When NbTaO4 [Cmmm] (at 2 GPa) is calculated with GGA-PBE, the lattice constant a is 7.018 Å, the b-axis lattice constant is 7.011 Å, the c-axis lattice parameter is 2.904 Å, the crystallographic density D$_x$ is 7.853 g/cm3, the mean nearest-neighbour distance is 2.024 Å and the average distance from the Ta site to its 6 nearest neighbors is 2.044 Å.

We ran r²SCAN on InGaAl2N4 [P1] and found that its average volume per atom is 11.8 Å³ per atom.

When Li$_2$TiWO$_6$ [No. 146] is calculated with GGA-PBE, the lattice constant a is 5.111 Å, the c-axis lattice parameter is 13.71 Å, the crystallographic density D$_x$ is 5.486 g/cm3, the mean nearest-neighbour distance is 1.890 Å, the shortest O–X distance (X in the first shell) is 1.843 Å and the longest O–neighbour distance in the first coordination sphere is 2.271 Å.

When a 2D slab of SbVSe$_4$ (uniaxial ΔL/L$_0$ = +0.8% along the in-plane direction orthogonal to a shortest lattice vector) is calculated with MACE-MPA-0 (machine-learned potential), the E(ε) − E(0) is 0.353 meV per atom and the 2D uniaxial stress σ (positive in tension) is 0.348 N/m.